Simulation summary

crystal, case, theory, remark, core-level Ti 2p3/2 binding-energy shift (relative to the substrate's own line) [eV]
pristine anatase TiO2(101), "surface Ti atom (bonded to 5 O, and to Cl of the adsorbate; 0.8 Å below the adsorbate-free surface's top heavy atom; one of 3 alike) beside intact adsorbed HfCl4, coverage 0.86 per nm²", HSE06 ΔSCF on r2SCAN+rVV10 geometries, "its lab check passed, but had no case like this; less sure, as electrons probably drifted into a level that the hole pulls down; less sure for a transition metal in a compound", -0.03